Compound, Case, Method, Remark, net Ru GPC at 100 °C [atoms/nm²], net Ru GPC at 200 °C [atoms/nm²]
Ru(PF3)5/(CH3)2NNH2 thermal ALD process for Ru on Ru(0001), "doses: 10 Pa for 2 s then 100 Pa for 10 s, with 5 s purges", a mean-field microkinetic model on RPBE//rev-vdW-DF2 (worse than guessing on published processes), "this model missed its lab check; no growth of Ru, with solid C favoured; that may be false, as this functional puts deposition too far uphill", 0.00, 0.00